When a Te substitutional in silicon-I (in its lowest form at each charge) is calculated with DD-r2SCAN, the diagonal component of the isotropic elastic dipole tensor, P11 = P22 = P33 (charge state +1, EF at VBM, positive for lattice expansion) is 7.8 eV.
We ran RPBE on a missing Si atom in fluorite-type cobalt disilicide (remark: not checked against measurements) and found that its triply degenerate eigenvalue of the elastic dipole tensor (> 0 for dilatation of the crystal) is -5.1 eV.
We ran DD-r2SCAN on a missing C atom in 3C-silicon carbide (in its lowest form at each charge) (remark: not checked against measurements) and found that its diagonal component of the isotropic elastic dipole tensor, P11 = P22 = P33 (charge state +2, EF at VBM, positive for lattice expansion) is -0.6 eV.
We ran PBEsol on a H interstitial defect in face-centered cubic rhodium (in the lowest form on its migration path) (remark: this method missed its lab check) and found that its triply degenerate eigenvalue of the elastic dipole tensor (> 0 for dilatation of the crystal) is 4.5 eV.
When a Zn interstitial defect in zinc-blende Si0.5Ge0.5 (F-43m, #216) (an ordered alloy, in the lowest form on its migration path) is calculated with PBEsol (remark: a rival form or path lies close; not checked against measurements), the diagonal component of the isotropic elastic dipole tensor, P11 = P22 = P33 (charge state +2, EF at VBM, positive for lattice expansion) is 6.9 eV.
When a Ge atom occupying an Al lattice site in CsCl-type ruthenium aluminide is calculated with RPBE (remark: not checked against measurements), the triply degenerate eigenvalue of the elastic dipole tensor (> 0 for dilatation of the crystal) is 0.2 eV.
We ran RPBE on an Al-on-Ni antisite defect in B2 nickel monoaluminide (remark: not checked against measurements) and found that its triply degenerate eigenvalue of the elastic dipole tensor (> 0 for dilatation of the crystal) is 6.5 eV.
When a Li interstitial defect in zinc-blende boron arsenide (in the lowest form on its migration path) is calculated with HSE06 (remark: not checked against measurements), the diagonal component of the isotropic elastic dipole tensor, P11 = P22 = P33 (charge state +1, EF at VBM, positive for lattice expansion) is 6.5 eV.